solid Yb(C11H24N3)(C5H5)2 (C11H24N3 has SMILES CC(C)[N-]C(=NC(C)(C)C)NC(C)C), crystalline molecular solid, Pbca phase, Z = 8 per primitive cell / rev-vdW-DF2 / mean Yb-N bond length 2.252 Å / mean Yb-C bond length 2.622 Å / shortest intermolecular C-H contact 2.69 Å / shortest intermolecular H-H contact 2.13 Å / shortest intermolecular C-C contact 3.49 Å